DFT (r2SCAN) run on dolomite (calcium magnesium carbonate) finished: high-frequency dielectric constant ε_∞ (r2SCAN) = 2.66
DFT (r2SCAN) run on trigonal Ga₃AlTeSe₃ (P3m1, #156) finished: high-frequency dielectric constant ε_∞ (r2SCAN) = 6.95
DFT (r2SCAN) run on orthorhombic ZnBe₂O₃ (Imm2, #44) finished: high-frequency dielectric constant ε_∞ (r2SCAN) = 3.38
DFT (r2SCAN) run on orthorhombic K₂ReN₃ (Cmcm, #63) finished: high-frequency dielectric constant ε_∞ (r2SCAN) = 4.61